Calculated properties

ordered Sn0.25Si0.25Ge0.5 [P-4m2, no. 115] (uniaxially strained by +3.6% along [001], zero transverse strain) was studied in DFT (r2SCAN), where its energy relative to the unstrained cell equals 10.70 meV/atom and its uniaxial stress, positive in tension equals 3.991 GPa.
Within PET-MAD-S 1.6 (machine-learned potential), Rb3BiSbCl9 [P3m1] is found to have an energy of formation of -1.64 eV per atom.
An isolated sheet of GeBi2Te4 was studied in vdW-DF, where its ionization potential equals 5.17 eV.
Ag2PbAsI [P3m1, no. 156] was studied in DFT (PBEsol), where its energy of formation equals -0.11 eV per atom.